rev-vdW-DF2 predicts that H2O2* dissociation to 2 OH* on the Rh(111) surface covered with 3.0 CH2CHCH2 per nm² (1.01 nm² cell) (remark: this method missed its lab check on clean surfaces' barriers; the clean surface's value is doubtful) has an energy of the transition state less that on the clean surface, both relative to the gas of 0.03 eV.
r²SCAN on HSE06 geometries gives N_O-Si_Hf in hafnium silicate in I4_1/amd, tetragonal (charge -2, spin 1/2, about C1 symmetry, nucleus: Hf with 7 O at 2.12 to 2.29 Å and 1 N at 2.15 Å, 3.05 Å from the atom with the most spin) a net spin on the atom (in its Voronoi cell) of 0.003 electrons.
DFT (r2SCAN) gives an O atom (bonded to 3 Ga; 3.87 Å from the defect) at an O vacancy (charge +2; the missing O was bonded to 3 Ga; nearest metals Ga at 2.1 Å, Ga at 2.2 Å, Ga at 3.0 Å, Ga at 3.1 Å and Ga at 3.3 Å) in amorphous Ga2O3 (remark: such values missed their lab check; a learned potential made the glass) a quadrupole coupling C_Q of ¹⁷O of 5.84 MHz and a field-gradient asymmetry η of 0.58.
ωB97M-V/SMD//B3LYP-D4 with 12 explicit outer waters gives [Sn(C3H2O4)(OH)2(H2O)2](aq) + C3H4O4 ⇌ [Sn(C3H2O4)2(H2O)2](aq) + 2 H2O (ligand, in any protonation state: malonate) (remark: not checked against measurements, and ωB97M-V/SMD's mean absolute error on binding constants is 2.5 log units) a log10 of the equilibrium constant at 25 °C of 1.7 and a standard Gibbs energy of reaction at 25 °C of -9.8 kJ/mol.
HSE06 on r²SCAN geometries predicts that a hydroxyl's O at interstitial H (charge -1; with two electrons trapped on metals) in amorphous In-Zn oxide (In:Zn = 1:2) (remark: such values missed their lab check; a learned potential made the glass; most sites may ionize in a larger cell; most sites include a lasting rearrangement of the glass; most sites are probably less stable than at charge +1) has a size of the quadrupole coupling C_Q of ¹⁷O (mean over 29 sites) of 5.57 MHz, a size of the quadrupole coupling C_Q of ¹⁷O (lowest of 29 sites) of 2.90 MHz, a size of the quadrupole coupling C_Q of ¹⁷O (highest of 29 sites) of 7.56 MHz, a scatter (1σ) of the size of the quadrupole coupling C_Q of ¹⁷O (over 29 sites) of 1.21 MHz, a size of the quadrupole coupling C_Q of ¹⁷O (mean over the 5 sites where it's bonded to 2 In and 1 Zn) of 4.78 MHz and a size of the quadrupole coupling C_Q of ¹⁷O (mean over the 4 sites where it's bonded to 1 In and 1 Zn) of 6.13 MHz.
RPBE predicts that 2-atom Ni nucleus on an Ir(111) substrate (lowest form found, unreacted with the surface) (remark: the same calculation in r2SCAN+rVV10 missed its lab check) has a binding energy per atom against isolated adatoms (positive if bound) of 0.06 eV, an energy to detach one atom as an isolated adatom of 0.13 eV, an energy per atom relative to the bulk metal of 0.56 eV and a binding energy per atom against free atoms (positive if bound) of 3.58 eV.
DFT (PBEsol) gives P_Ge-Si_Ge in germanium-I (at the measured lattice, charge +1, C3v symmetry, local vibrational mode: the 3rd highest of 3, 2-fold degenerate) a harmonic wavenumber (64-site cell, one k-point) of 322 cm-1.
PBEsol at r²SCAN's lattice predicts that N_O-Y_Zr in HZO in Pc, monoclinic (polar orthorhombic phase, Hf and Zr in alternate (001) planes, charge +1, at a 3-fold site of O, C1 symmetry, local vibrational mode: the only one, mainly a stretch of O-N) (remark: its lab check passed, but had no case like this) has a harmonic wavenumber of 1068 cm-1.
harmonic transition-state theory on optB88-vdW//rev-vdW-DF2 gives the reaction SiH2F2* → SiHF2* + H* on Si/Ti-terminated Ti5Si3(0001) (remark: the same calculation in rev-vdW-DF2 missed its lab check on barriers; the program warned about an electronic state) a log10 of the forward rate constant in s⁻¹ (200 °C) of 5.8, a log10 of the forward rate constant in s⁻¹ (300 °C) of 7.2, a log10 of the forward rate constant in s⁻¹ (400 °C) of 8.2, a log10 of the backward rate constant in s⁻¹ (300 °C, per site at unit coverages) of -0.9 and a log10 of the reaction probability per collision from the gas (300 °C) of 0.0.
DD-RSH-CAM predicts that Pt_i in wurtzite beryllium oxide in P6_3mc, hexagonal has a distance from the Pt atom to its nearest neighbour, O (charge +4) of 1.93 Å, a distance from the Pt atom to its nearest neighbour, O (charge +3) of 1.95 Å, a distance from the Pt atom to its nearest neighbour, O (charge +2) of 1.88 Å, a distance from the Pt atom to its nearest neighbour, O (charge +1) of 1.87 Å, a distance from the Pt atom to its nearest neighbour, O (charge 0) of 1.89 Å and a distance from the Pt atom to its nearest neighbour, Be (charge -2) of 2.02 Å.
hybrid DFT (HSE06) predicts that Hg on Si's site in 4H-SiC in P63mc (4H polytype, charge -1, spin 1/2, on the hexagonal site of Si, about C1 symmetry, nucleus: C with 4 Si at 1.87 to 1.89 Å, 6.41 Å from the atom with the most spin) has a principal ¹³C hyperfine value (smallest in size) of 2.99 MHz, a principal ¹³C hyperfine value (middle in size) of 3.07 MHz, a principal ¹³C hyperfine value (largest in size) of 21.4 MHz and a core-polarization part of the isotropic ¹³C hyperfine coupling of -6.92 MHz.
DD-r²SCAN gives Ga_Sn-Nb_Sn in tetragonal rutile tin dioxide (in its lowest form at each charge) (remark: the supercell may bias an open shell's anisotropy; not checked against measurements) a slope of the formation energy with tensile biaxial strain in the (001) plane (charge +1, Fermi level at the valence band top) of 58 meV/% and a slope of the formation energy with tensile strain under uniaxial stress along [100] (charge +1, Fermi level at the valence band top) of 11 meV/%.
r²SCAN+rVV10 gives one H2O molecule in hydrogenated amorphous silicon carbonitride (SiCN:H) with 21% H (modelled as Si46N32C26H28) (at one cell's bottleneck, in a ring of 10 Si, 6 C and 4 N atoms, centred 1.71 Å from the nearest atom of the undisturbed glass, closest contact H to H 1.60 Å) (remark: the glass is a bond-switching model; for the intact gas, which may also react with the glass) a length of the hop over the barrier of 3.6 Å, a largest net move of an atom of the glass in the hop over the barrier of 0.5 Å, a barrier of that single hop from its shallower side (at coarser settings) of 0.37 eV and a barrier of that single hop from its deeper side (at coarser settings) of 0.51 eV.
r²SCAN+rVV10 predicts that an O atom (bonded to C and Si, and to Mo of the surface; one of 2 alike) of intact adsorbed (3-aminopropyl)triethoxysilane on bare Mo(110) surface (coverage 0.65 per nm²) has a bond length O-C of 1.46 Å, a bond length O-Si of 1.67 Å, a bond length O-Mo (to the surface) of 2.24 Å and a height above the adsorbate-free surface's top heavy atom of 2.3 Å.
rev-vdW-DF2 with HSE06 band edges predicts that Ge_Ga in luzonite AlAs4Ga3 (an ordered alloy, with the pure elements as reservoirs) (remark: not checked against measurements) has a formation energy with Fermi level in mid gap of 1.00 eV and a most stable charge with Fermi level in mid gap of 1 e.
PBE0-D3(BJ)//ωB97X-D3(BJ) gives the gas-phase dissociation ScH(OiPr)2 → Sc(OiPr)2 + H (remark: not checked against measurements) a bond dissociation energy at 0 K of 2.90 eV.